A (112)-oriented surface of neodymium gold germanide NdAu₂Ge₂ (I4/mmm) was studied in r2SCAN, where its workfunction equals 4.29 eV.
A (023)-oriented surface of Sc₄SbS₂ (Cmcm) was studied in r2SCAN+rVV10, where its workfunction equals 3.22 eV.
A (321)-oriented surface of tantalum vanadium germanide Ta₄VGe₃ (I4/mcm) was studied in r2SCAN, where its workfunction equals 4.40 eV.
Within r2SCAN, a (10-12)-oriented surface of indium zirconium nitride InZr₃N₂ (P6₃/mmc) is found to have a workfunction of 3.26 eV.
Within r2SCAN, the (11-22) surface of Zr2V3Ru (P63/mmc) is found to have a workfunction of 3.75 eV.
The (221) surface of L12 TiAl3 (Pm-3m) was studied in r2SCAN, where its workfunction equals 4.25 eV.
Within r2SCAN+rVV10, a (111)-oriented surface of barium copper arsenide BaCuAs₂ (Cmcm) is found to have a workfunction of 3.79 eV.
Within r2SCAN, a (010)-oriented surface of Sc₅GeSe₅ (C2/m) is found to have a workfunction of 3.82 eV.
The (210) surface of NbPtGe (Pnma) was studied in r2SCAN, where its workfunction equals 4.68 eV.
Within r2SCAN, a (11-1)-oriented surface of magnesium zinc titanium oxide Mg₁₈Zn₈TiO₂₇ (R-3m) is found to have a workfunction of 2.31 eV.
Within r2SCAN+rVV10, a (210)-oriented surface of Li-Rh-Al compound LiRhAl₂ (Fm-3m) is found to have a workfunction of 3.59 eV.
Within r2SCAN, a (104)-oriented surface of Ti-Al compound Ti₃Al₅ (P4/mmm) is found to have a workfunction of 4.26 eV.
A (11-26)-oriented surface of Sb₂AsTe (R-3m) was studied in r2SCAN+rVV10, where its workfunction equals 4.43 eV.
Within r2SCAN, the (02-21) surface of Fe3Ge2 (R-3m) is found to have a workfunction of 4.62 eV.
A (0001)-oriented surface of Zr-Mn-Sn compound ZrMn₆Sn₆ (P6/mmm) was studied in RPBE, where its workfunction equals 4.48 eV.
Within r2SCAN, a (201)-oriented surface of scandium nickel germanide Sc₂Ni₆Ge (C2/m) (spin polarisation off) is found to have a workfunction of 4.22 eV.